compound; symmetry; case; theory; remark; result; experiment
GeSi3; Pmma; -; SCAN; -; theoretical minimum vertical band gap 0.843 eV; -
hcp Al; #194; -; CHGNet 0.3.0 (machine-learned potential); -; compression modulus 56 GPa; Al (Fm-3m): bulk modulus = 75 GPa (293 K)
AuCuSn2; P-3m1; -1.5% uniaxial strain along [1-100]; revPBE+D3(BJ); -; "strain energy 0.538 meV atom⁻¹; uniaxial stress (tension positive) -0.663 GPa"; -
Cd4Se3Te; P3m1; +3% uniaxial strain along [0001]; r2SCAN; without LO-TO splitting; ω_max(Γ) 189 cm^-1; -
RbZn4As3; #123; under biaxial strain of +1.5% in the (001) plane, other dimensions fixed; PBE; without LO-TO splitting; ω_max(Γ) 210 cm^-1; -
ordered NaBr0.75Cl0.25; #221; under biaxial strain of +2% in the (001) plane, other dimensions fixed; PBEsol; -; "hole eff. mass (directional harmonic avg.) 1.047 m_0; strain energy 2.187 meV atom⁻¹; average in-plane normal stress (+ tensile, − compressive) 1.017 GPa"; -
GeBiSbSe4; #119; under 8 GPa pressure; PET-MAD-S 1.6 (machine-learned potential); -; volume per atom 24 Å3/atom; -
B2 MgSc; -; -; PBEsol; -; volume per atom 23 Å3/atom; -